Calculated properties

1. Ca-doped polar orthorhombic Hf0.5Zr0.5O2 (Pca2₁) with Ca on 3.12% of cation sites and charge-compensating vacancies on 1.56% of O sites, (001) film at +2% biaxial strain, one quasi-random Zr16Hf15CaO63 cell: DFT (PBEsol) (remark: not checked against measurements) orientationally averaged static dielectric constant, clamped cell 26.9, low-frequency dielectric constant along the growth direction at constant strain 27.6, mean electronic dielectric constant 5.25, clamped static relative permittivity along a (long axis) 22.7, b-axis static k value at fixed strain 30.3, static dielectric constant along the polar c axis at fixed strain 27.6
2. β-Si3N4(0001) surface terminated with 6.0 NH2 and 6.0 NH per nm², band of the antisymmetric N-H stretch of hydrogen-bonded NH2 bonded to Si (one mode per cell) at the reacting site before the step N-MoF5* + N2H4 → N-MoF4(NHNH2)* + HF (earlier: MoF6 binds at N-H and loses F as HF; one surface proton had also moved), 1.5 nm² cell: r²SCAN+rVV10 (remark: not checked against measurements) IIR per cell (E ⊥ surface) 10 km/mol
3. CH3CH2CH2CH2(ads) → CH3CH2CH2CH(ads) + H(ads) on TiN(100) with mixed N/Ti termination: RPBE//rev-vdW-DF2 activation energy from the adsorbed reactant 2.19 eV
4. zinc-blende InAs, carbon replacing indium, charge +1, no free-carrier scattering, 1e20 defects/cm³: r²SCAN + T-matrix and Boltzmann transport (remark: this method missed its lab check on dopants that give free carriers; the host's gap nearly or wholly closes in this functional) mean inverse phonon lifetime at 0.5 THz from the defect mass difference alone 0.048 ns⁻¹, mean inverse phonon lifetime at 1 THz from the defect mass difference alone 0.95 ns⁻¹, mean inverse phonon lifetime at 1.5 THz from the defect mass difference alone 8.6 ns⁻¹, mean inverse phonon lifetime at 2 THz from the defect mass difference alone 46 ns⁻¹
5. InGaZnO4 in a low-density amorphous state at 5.24 g/cm³, In atom (bonded to 5 O at 2.04 to 2.64 Å), defect-free, quenched sample 4: LAK on r²SCAN geometries (remark: such values missed their lab check, which had only other elements; a learned potential made the glass) ¹¹⁵In quadrupolar coupling constant C_Q -266 MHz
6. transition state of the gas-phase reaction Ru(C2H5)Cp(CO)2 + cyclo[OSiH2OSiH2] → Ru(OSiH2OSiH2CH2CH3)Cp(CO)2, singlet path; second reactant: a molecular model of a siloxane ring of two Si; surface modeled: silica: ωB97X-D3(BJ) bond-breaking Ru···C distance 3.04 Å, MBO(Ru–C) for the breaking bond 0.09, bond-breaking Si···O distance 1.80 Å, MBO(Si–O) for the breaking bond 0.76, Ru···O separation in the nascent bond 2.72 Å, Mayer bond index for the forming Ru-O bond 0.14
7. dehydrated amorphous SiO2 with 1.4 free OH groups per nm² and strained, exposed Si atoms, reaction Mo(CO)6 → Mo(CO)5* + CO, 1.45 nm² cell: optB88-vdW//r²SCAN+rVV10 (remark: not checked against measurements; one patch of a glass that a learned potential made; the slab has a lower form) reaction energy from the separated reactants to the adsorbed products 0.03 eV, net reaction energy with reactants and products at infinite separation 0.40 eV, product desorption energy 0.37 eV
8. gallium zinc oxide (amorphous, 1 Ga per 5 Zn), O atom (bonded to 4 Zn at 1.93 to 2.07 Å), defect-free, quenched sample 2: LAK on r²SCAN geometries (remark: such values missed their lab check; a learned potential made the glass) oxygen-17 quadrupolar coupling C_Q -3.08 MHz
9. an extra Ag atom in amorphous Cu50Zr50, relaxed from the largest voids, mean over sites: PBEsol on r²SCAN geometries (remark: not checked against measurements; a learned potential made the glass; other atoms move most in some hops) E_sol at the TS of the minimum-barrier hop (vs. bulk Ag) 1.45 eV
10. gaseous OH: ωB97M-V//ωB97X-D3(BJ) ground-state spin degeneracy 2S+1 2
11. Br loss from SiBrI2* to give SiI2* and Br* on Si-terminated C49-TiSi2(021) (a axis shortest, b axis longest): r²SCAN+rVV10//rev-vdW-DF2 (remark: not checked against measurements; the surface itself rearranges; an adsorbate has partly split) ΔrE for separately adsorbed species -0.58 eV
12. CH3CCHC/Co(0001): r²SCAN+rVV10//rev-vdW-DF2 (remark: the same calculation in rev-vdW-DF2 missed its lab check) ΔE_form (ref. CH4(g) and H2(g)) 4.82 eV
13. otherwise hydrogen-covered silicon (111) surface, reaction SiHCl3(g) → SiCl3* + H* (dissociative adsorption) at two neighbouring top atoms (bare Si and bare Si), 1.15 nm² cell: rev-vdW-DF2//r²SCAN+rVV10 (remark: not checked against measurements) adsorption energy before reaction (negative if bound) -0.37 eV, product energy referenced to the separated reactants -2.64 eV
14. CH3CH* → CH2CH* + H* step on the Si-terminated PtSi(011) slab (axes b < a < c): r²SCAN+rVV10//rev-vdW-DF2 (remark: the same calculation in rev-vdW-DF2 missed its lab check) activation energy from the adsorbed reactant 0.37 eV
15. an isolated pair of neutral Ba atoms, lowest electronic state found, classical scattering by the repulsive part of the potential, by centre-of-mass energy: scalar-relativistic r²SCAN (remark: not checked against measurements) diffusion cross-section Q⁽¹⁾ at E = 100 eV 6.96 Å², diffusion cross-section Q⁽¹⁾ at E = 300 eV 4.17 Å², diffusion cross-section Q⁽¹⁾ at E = 1000 eV 2.20 Å², diffusion cross-section Q⁽¹⁾ at E = 3000 eV 1.15 Å²
16. h-BN-like bulk GaN (layers kept flat) with 8.33% cation-site Mg and 8.33% anion-site O substitution, stress-free, one quasi-random Ga44Mg4N44O4 cell: DFT (r2SCAN) (remark: the same calculation in HSE06 missed its lab check) calculated energy gap (counting any defect levels) 1.9 eV
17. rocksalt Al0.67Sc0.33N co-doped with 4.17% Ca on the cation sublattice and 4.17% O on the anion sublattice, stress-free, one quasi-random Al30Sc16Ca2N46O2 cell: HSE06 on r²SCAN+rVV10 geometries (remark: the same calculation in r2SCAN+rVV10 missed its lab check) total energy difference with respect to the wurtzite phase 144.2 meV per formula unit
18. hcp Ru(0001) / L12 Al3Lu(111) junction, listed from the bottom up, matched at 13:3 surface cells, strained by up to 2.3%, each crystal's close-packed rows turned from the last one's by 16°: LAK + Landauer transport (remark: the same calculation in r2SCAN missed its lab check on sharp joins of pure metals; an idealized interface) area-specific resistance 1.59 fΩ m², mean reflection coefficient for electrons arriving from the bottom Ru layer 78.7 %, mean reflection probability, electrons incident from upper Al3Lu 34.5 %, G/A (Landauer) 0.3564 ×10¹⁵ S/m²
19. pristine monoclinic ZrO2(-111), C atom (in C3H10NSi; bonded to 3 H and Si; one of 3 alike) of reacted SiMe3(NHSiMe3) (split into C3H9Si (on O) and C3H10NSi (on Zr)), coverage 0.75 per nm²: PBEsol ΔSCF on r²SCAN+rVV10 geometries (remark: its lab check passed, but had no case like this; other products may be lower) C 1s binding energy (referenced to the vacuum level of the adsorbate-free surface, calibrated to one measured line) 289.15 eV
20. gas-phase dissociative electron attachment e⁻ + GeH(OMe)2 → Ge(OMe)2⁻ + H: ωB97M-V//ωB97X-D3(BJ) (remark: not checked against measurements) thermochemical threshold at 0 K 0.82 eV
21. zinc-blende Si0.5Ge0.5, interstitial zinc atom, an ordered alloy, net spin 1 μB at charge +1 and 0 μB at charge 0: hybrid DFT (HSE06) charge-state transition level (+/0) referenced to the VBM 0.55 eV, charge-state transition level (+/0) under the CBM 0.55 eV
22. F-covered AlN(10-10) at a coverage of 2.2 F atoms/nm², starting from the clean surface, 0.93 nm² cell: r²SCAN+rVV10 Q_Bader (mean) of added F bound to 1 Al -0.89 e, d_F-Al (avg.), added F bound to 1 Al 1.662 Å
23. an O vacancy near the interface of Al2O3 on Al0.25Ga0.75N(0001), 4.7 Å into the amorphous Al2O3 from interface 2, the N face, (000-1), of Al0.25Ga0.75N against Al2O3, at a site bonded to 3 Al: TASK (remark: one site in one model; a lower structure may be missing; the same calculation in HSE06 missed its lab check) effective correlation energy U for defect charge q = +1 0.32 eV
24. SiH3Cl* → SiH3* + Cl* on Si-precovered Ni/Si-terminated NiSi(111) (2.6 Si/nm²), 1.16 nm² cell: harmonic transition-state theory on r²SCAN+rVV10//rev-vdW-DF2 (remark: the same calculation in rev-vdW-DF2 missed its lab check on clean surfaces' barriers; the path may rise further; only an estimate, as no saddle converged) log10 kf(200 °C) in s⁻¹ 6.2, log10 kf(300 °C) in s⁻¹ 7.0, log10 kf(400 °C) in s⁻¹ 7.6, log10 of the reverse rate constant in s⁻¹ at 300 °C, per site at unit coverages -0.6, reactive sticking coefficient at 300 °C (log10) -5.3